DFT results

H-capped Si(111) (one H per first-layer Si) functionalized with 2.6 Cl per nm² by displacement of H, recoil ejection of SiCl from the surface, one run with SiCl recoiling as a unit at an initial 9.603 eV along the outward normal, bound to the surface by 3 Si–Si bonds, its Si starting 2.08 Å below the uppermost atom, 1.15 nm² supercell at 0 K by r2SCAN molecular dynamics → PE gain (t = 124.17 fs) 7.09 eV